According to rev-vdW-DF2, Al(CH3CH(CH2)CH3)(hfac) adsorbed on Al/Cu-terminated θ-CuAl2(101) (hfac: hexafluoroacetylacetonate) (remark: this method missed its lab check) has a formation energy (against Al(s), CH4(g), H2O(g), HF(g) and H2(g)) of 8.60 eV.

At the r2SCAN+rVV10//rev-vdW-DF2 level, atomic H adsorbed on Ni/Si-terminated NiSi(111) precovered with 8.6 CO per nm² (1.16 nm² surface supercell) (remark: the same calculation in rev-vdW-DF2 missed its lab check on clean surfaces; the surface itself rearranges) shows a formation energy (against H2(g)) of -0.35 eV and a change in adsorption energy from the clean surface (positive if weaker) of 0.39 eV.

According to r2SCAN+rVV10//rev-vdW-DF2, SiH3SiHSiH3 adsorbed on the PF3-precovered Si-terminated NiSi2(111) surface (1.7 PF3/nm²) (1.15 nm² surface supercell) (remark: the same calculation in rev-vdW-DF2 missed its lab check on clean surfaces; an adsorbed state may be short-lived) has a formation energy (against SiH4(g) and H2(g)) of -1.01 eV and a change in adsorption energy from the clean surface (positive if weaker) of -0.11 eV.

According to r2SCAN meta-GGA, interstitial C near the interface of nitrided SiO2 on 4H-SiC(11-20) (0.9 Å into the 4H-SiC from interface 2, bonded to 1 C + 2 Si at charge +2, bonded to 4 Si at charge -2, Fermi level at the VBM of 4H-SiC, against graphite) (remark: one site in one model; its depth differs with its charge; not checked against measurements) has a formation energy (charge +2) of 4.56 eV.

According to HSE06 hybrid DFT, near-interface O interstitial in Si2N2O/Si(001) (interface 2, 0.3 Å on the Si side, 2 Si coordination for charge 0, 2 Si coordination for charge -2, EF = EV of Si, μ referenced to O2 molecules) (remark: one site in one model; the defect moves or rebonds away from this site; not checked against measurements) has a formation energy (charge -2) of -0.41 eV.

At the RPBE//rev-vdW-DF2 level, HCOO adsorbed on Ir(111) precovered with 1.9 acac per nm² (1.61 nm² cell, acac: acetylacetonate) (remark: the same calculation in rev-vdW-DF2 missed its lab check on clean surfaces) shows a formation energy (against H2O(g), CH4(g) and H2(g)) of 2.10 eV.

According to RPBE//rev-vdW-DF2, OC(O)CHCO adsorbed on the Pt (111) facet (remark: the same calculation in rev-vdW-DF2 missed its lab check) has a formation energy (against H2O(g), CH4(g) and H2(g)) of 6.52 eV.

According to r2SCAN+rVV10//rev-vdW-DF2, CHCHCCHO adsorbed on the Rh (100) facet (remark: the same calculation in rev-vdW-DF2 missed its lab check) has a formation energy (against CH4(g), H2O(g) and H2(g)) of 3.67 eV.

According to rev-vdW-DF2, Ru(cyclo[C(CHCH3)CHCHCHCH]) adsorbed on Ru/Si-terminated CsCl-type RuSi(110) precovered with 12.3 Si per nm² (0.97 nm² cell) (remark: this method missed its lab check on clean surfaces; the surface itself rearranges) has a formation energy (against Ru(s), CH4(g) and H2(g)) of 6.39 eV and a change in adsorption energy from the clean surface (positive if weaker) of -0.62 eV.

At the rev-vdW-DF2 level, CH2CH2OH coadsorbed with EtCp on Mo(110) (EtCp preadsorbed at 2.3 nm⁻²) (1.75 nm² surface supercell) (remark: this method missed its lab check on clean surfaces) shows a formation energy (against CH4(g), H2O(g) and H2(g)) of 1.71 eV.

At the rev-vdW-DF2 level, H atom adsorbed on Ru(0001) at a PF3 precoverage of 2.9 nm⁻² (1.02 nm² surface supercell) (remark: this method missed its lab check on clean surfaces) shows a formation energy (against H2(g)) of -0.59 eV and a change in adsorption energy from the clean surface (positive if weaker) of 0.03 eV.

According to HISS, V_O near the interface of orthorhombic HfO2 with its (100) face on amorphous Al2O3 (5.1 Å into the amorphous Al2O3 from interface 2, at a site bonded to 3 Al, Fermi level at the VBM of orthorhombic HfO2, against O2 molecules) (remark: one site in one model; a lower structure may be missing; not checked against measurements) has a formation energy (charge +2) of -1.20 eV.